Calculated properties

- FeBe3 (space group P4/mmm, #123), -1.6% uniaxial strain along [110]: GGA-PBEsol (remark: not the ground state) volume 8.2 Å³ per atom